DFT results

## ZrTe2 in Cmc21
r2SCAN+D3(BJ) results
volume: 31.5 Å³ per atom

## SrNi4O8 in R-3m, Al substituting for O (site 2 of 2), 1 in 16
DFT-PBEsol results
substitution energy: -1.56 eV

## BaLa4FeCu4O13 in P4/m, neutral O vacancy (next to 2 Fe), 46-atom cell
r2SCAN+rVV10 results
density of states within about 0.4 eV of the Fermi level: 0.178 states/eV per atom
spin polarisation near the Fermi level: -21.85 %
largest spin moment on one atom: 3.444 μB

## 8H-ZnS
DFT-r2SCAN results
lattice constant a: 3.810 Å
lattice constant c: 24.91 Å
expt.: a = 3.82, c = 24.96 Å (8H)

## Na$_4$C$_4$PN$_3$ in Fmm2, No. 42
DFT-r2SCAN results
mean distance from P to its nearest neighbour: 1.567 Å

## Ti$_6$AuGa$_5$ in Immm, No. 71
DFT-r2SCAN results
volume: 15.6 Å³ per atom

## Ga$_5$Al$_2$N$_7$ in Imm2, No. 44
DFT-PBEsol results
calculated widest gap near the Fermi level: 2.118 eV
calculated gap between filled and empty levels: 2.118 eV

## Mo$_2$IrNiGe$_2$ in P$\bar{4}$m2, No. 115
MACE-MPA-0 (machine-learned potential) results
remark: without LO-TO splitting
top optical phonon: 245 cm⁻¹